r2SCAN-D4//ωB97X-D3(BJ) run on the gas-phase ligand exchange SiHCl2CH2CH3 + Zn(C2H5)2 → SiHCl(CH2CH3)2 + Zn(C2H5)Cl (remark: not checked against measurements) finished: activation enthalpy at 298 K relative to the separated reactants on the singlet surface = 78.8 kJ/mol
PW6B95-D3(BJ)//ωB97X-D3(BJ) run on gas-phase abstraction Pt(MeCp)(CH3)3 + CF3 → Pt(MeCp)(CH2)(CH3)2 + CHF3 (remark: the same calculation in ωB97M-V missed its lab check on activation energies) finished: enthalpic barrier at 298 K from infinitely separated reactants along the doublet reaction path = 13.4 kJ/mol